{"compound": "MgGa2SeSTe2", "space_group": "#1", "method": "GLLB-SC", "orientationally averaged effective hole mass (harmonic average) [m_0]": 0.839}